With MACE-MPA-0 (machine-learned potential), we obtain for the neutral Ga vacancy (site 2 of 3) in ordered In$_{0.5}$Ga$_{0.5}$P$_{0.5}$As$_{0.5}$ (space group Pm) (relative to the pure elements, supercell of 24 atoms) an E$_{form}$ of 2.34 eV.

Calculations on a neutral native Ba interstitial in Ba$_{5}$Ag$_{3}$ (space group Fmmm) (barium-rich, 32 atoms/cell) with DFT-PBEsol yield an E$_{form}$ of 1.39 eV.

Calculations on a neutral Sb-on-Ga antisite (site 5 of 5) in InGa5AsSb5 (space group P3m1) (36-atom cell, from the pure elements) with DFT-PBEsol yield an E$_{form}$ of 1.73 eV.

Calculations on neutral La on the In site in La$_{3}$Rh$_{2}$AgIn$_{3}$ (space group P31m) (relative to the pure elements, supercell of 27 atoms) with hybrid DFT (HSE06) (remark: doubtful: it includes the strain energy of another functional's geometry) yield an E$_{form}$ of 0.81 eV.

Calculations on neutral P on the Mn site in MnPdP (space group P31m) (relative to the pure elements, supercell of 27 atoms) with DFT-PBEsol yield an E$_{form}$ of 2.06 eV.

With r²SCAN+D3(BJ), we obtain for neutral Rb on the Au site in Rb$_{5}$AuO$_{2}$Po (space group P4/mmm) (relative to the pure elements, supercell of 36 atoms) an E$_{form}$ of 1.68 eV.

Calculations on the neutral Rh vacancy in MoRh$_{2}$Co (space group I4/mmm) (relative to the pure elements, supercell of 32 atoms) with DFT-PBEsol yield an E$_{form}$ of 2.85 eV.

With PET-MAD-S 1.6 (machine-learned potential), we obtain for a neutral P-on-Sb antisite in B4PAs2Sb (space group Cm) (48-atom cell, from the pure elements) (remark: doubtful: the cell isn't fully relaxed) an E$_{form}$ of -1.61 eV.

Calculations on neutral Mo on the Ti site in Ti$_{2}$MoRu (space group P4/mmm) (relative to the pure elements, supercell of 32 atoms) with r²SCAN+rVV10 yield an E$_{form}$ of 0.45 eV.

With PET-OMat-S (machine-learned potential), we obtain for neutral Pd on the Cu site in NbPd$_{6}$Cu (space group P4/mmm) (relative to the pure elements, supercell of 32 atoms) an E$_{form}$ of 0.20 eV.

With DFT-PBEsol, we obtain for the neutral N vacancy (next to 5 Ti) in TiNbCN (space group P$\bar{6}$m2) (relative to the pure elements, supercell of 36 atoms) an E$_{form}$ of 3.34 eV.

Calculations on a neutral Nb interstitial in AsNbO4 (space group P-1) (36-atom cell, from the pure elements) with r²SCAN+D3(BJ)-ATM (remark: doubtful: it includes the strain energy of another functional's geometry) yield an E$_{form}$ of 0.21 eV.